We ran r2SCAN meta-GGA on cubic FeSbZr (space group F-43m) and found that its magnetic moment is 0.33 μB/atom.

When AlB2 (space group P6/mmm) (compare: mixture) is calculated with DFT (PBEsol), the volume in PBEsol is 8.47 Å³ per atom and the formation energy in PBEsol is -0.069 eV per atom. Experiment gives it a formation enthalpy of -67 kJ/mol (hexagonal).

We ran HSE06+D3 on rhombohedral As4B5P (space group R3m) and found that its calculated least direct gap is 3.35 eV, its calculated band gap with spin-orbit coupling is 1.73 eV, its density is 5.00 g/cm³ and its energy above competing phases is 14 meV/atom.

We ran r2SCAN meta-GGA on the (221) face of cubic SrZn12 (space group Fm-3c) and found that its surface energy is 1.15 J/m2.

We ran r2SCAN meta-GGA on hexagonal Be4MoN4 (space group P6_3mc) and found that its volume is 7.7 Å³/atom.

When rhombohedral Mg13Mn14O42 (space group R-3) is calculated with r2SCAN+U, the magnetic moment is 0.58 μB/atom.

We ran r2SCAN meta-GGA on Ni3GaN (space group Pm-3m) and found that its formation energy is -0.17 eV/atom.

We ran r2SCAN meta-GGA on tetragonal BiCu4Li2O8 (space group I4/mmm) and found that its largest atomic moment is 0.46 μB, its magnetisation is 0.00 T, its size of the spin polarisation at Fermi level is 0.00 % and its lead of parallel spins over the best other order is -20 meV per magnetic atom.